Computed values

We ran r2SCAN on an In atom (bonded to 5 O; 2.78 Å from the defect) at interstitial H (charge +1; as a hydroxyl; nearest metals Zn at 2.6 Å, Zn at 2.6 Å, In at 2.8 Å, In at 2.9 Å and Ga at 3.2 Å) in a-InGaZnO₄ (low density, 5.24 g/cc) (remark: such values missed their lab check, which had only other elements; a learned potential made the glass) and found that its C_Q(¹¹⁵In) is -232 MHz and its quadrupole asymmetry parameter η is 0.19.

When the etch step (*O)SiF3 + HF(g) → *OH + SiF4(g) (HF breaking the last Si-O back bond, with a neighbouring group of the surface as the proton's relay; once the site has reacted with 2 HF) on α-cristobalite SiO2(101) with 4.9 single silanols per nm² (1.63 nm² cell) is calculated with RPBE//r²SCAN+rVV10 (remark: not checked against measurements), the adsorption energy before reaction (negative if bound) is -0.43 eV, the ΔE_rxn (separated reactants → separated products) is -0.53 eV, the ΔE_rxn (separated reactants → separated products, most favourable site found) is -0.52 eV, the energy of reaction from the isolated reactants to the adsorbed products, without desorption is -0.37 eV and the product desorption energy is -0.16 eV.

When a surface Hf atom (bonded to 6 O; 1.2 Å below the surface's top heavy atom; one of 4 alike) of hydroxylated monoclinic HfO2(001), with 7.6 bridging OH per nm² is calculated with r²SCAN ΔSCF on r²SCAN+rVV10 geometries (remark: its lab check passed, but had no case like this; less sure for a transition metal in a compound), the hafnium 4f7/2 core-electron binding energy shift (ΔCEBE) from the same level in the substrate is -0.01 eV, the initial-state term of ΔEB(Hf 4f7/2) relative to the substrate line is -0.28 eV and the final-state (screening) contribution to the Hf 4f7/2 binding energy shift from the substrate line is 0.27 eV.

When the reaction Co(CH3CH(CH3)NCHCNCH(CH3)CH3)* → Co* + CH3CH(CH3)NCHCNCH(CH3)CH3* on Co/Si-terminated CoSi(100) is calculated with RPBE//rev-vdW-DF2 (remark: this method puts whole depositions too far uphill), the reaction energy with each species adsorbed separately is 0.45 eV.

We ran transition-state theory with Eckart tunneling on r²SCAN-D4//ωB97X-D3(BJ) on the protolytic ligand substitution of MoCl₄(g) with (CH₃)₂NNH₂(g) that produces Mo(CH₃N(CH₃)NH)Cl₃(g) and releases HCl(g) (remark: the same calculation in ωB97M-V missed its lab check on rates; overstated, as the saddle lies below the reactants) and found that its log₁₀[k∞(100 °C)/(cm³ molec⁻¹ s⁻¹)] is -11.8, its log₁₀[k∞(200 °C)/(cm³ molec⁻¹ s⁻¹)] is -12.5, its log₁₀[k∞(300 °C)/(cm³ molec⁻¹ s⁻¹)] is -12.9 and its log₁₀[k∞(400 °C)/(cm³ molec⁻¹ s⁻¹)] is -13.1.

When the addition of one C₃H₆NO₂⁻ ligand to [Cu(H₂O)₄]⁺ in water to form neutral [Cu(C₃H₆NO₂)(H₂O)] with loss of 3 H₂O (ligand, in any protonation state: β-alaninate) is calculated with ωB97M-V/C-PCM//B3LYP-D4 with no outer waters (remark: the same calculation in ωB97M-V/SMD missed its lab check), the log10 K_assoc at T = 25 °C is 12.6.

When C on Si's site next to N on Si's site in diamond cubic Si (space group Fd-3m) (charge 0, spin 1/2, about C3v symmetry, nucleus: Si with 4 Si at 2.35 to 2.36 Å, 4.03 Å from the atom with the most spin, mean of 3 alike) is calculated with DD-PBE0 on HSE06 geometries (remark: sensitive to the k-mesh), the site spin magnetisation (Voronoi-cell integration) is 0.003 electrons.

We ran r²SCAN+rVV10//rev-vdW-DF2 on the surface reaction CuO(acac)(ads) → Cu(acac)(ads) + O(ads) on Cu(111) (acac: acetylacetonate) (remark: the same calculation in rev-vdW-DF2 missed its lab check; the saddle has no imaginary mode on a rigid slab) and found that its activation energy from the adsorbed reactant is 0.59 eV.

We ran transition-state theory on ωB97M(2)//PBE0-D3(BJ) on the gas-phase reaction Nb(NEt2)5 + NH3 → Nb(NH2)(NEt2)4 + HNEt2 (remark: not checked against measurements; the barrier from the reactants' complex may be much higher) and found that its log10 of the pseudo-first-order rate constant in s⁻¹ at 100 Pa of co-reactant and 200 °C is -3.3, its log10 of the pseudo-first-order rate constant in s⁻¹ at 100 Pa of co-reactant and 300 °C is -2.4 and its log10 of the pseudo-first-order rate constant in s⁻¹ at 100 Pa of co-reactant and 400 °C is -1.7.

We ran PBE0-D3(BJ)//ωB97X-D3(BJ) on the gas-phase ligand exchange ScCl3 + Al(CH3)3 → Sc(CH3)Cl2 + Al(CH3)2Cl (remark: not checked against measurements) and found that its enthalpy of reaction at 298 K is 44.4 kJ mol⁻¹.

We ran HISS on Cr at the Zr position in baddeleyite (ZrO₂) (total magnetization (μB): 0 for q = +2, 1 for q = +1) (remark: the same atoms are lower as another defect; the spin is unsure; a lower electronic state was found; such values missed their lab check) and found that its vertical emission energy for radiative electron capture at charge state +2 is 4.30 eV.

We ran transition-state theory on r²SCAN+rVV10 on methoxo(methyl)bis(methylcyclopentadienyl)hafnium adsorbed on a full inhibitor layer of aniline (bound by aniline → C6H6N* + ½ H2; 1.9 per nm²) on pristine Ru(0001) (1.57 nm² slab cell, gas phase at 10 Pa) (remark: not checked against measurements; with estimated vibrations) and found that its log₁₀ of the equilibrium fractional surface coverage of the undissociated molecule at 250 °C, reactions excluded is -5.1.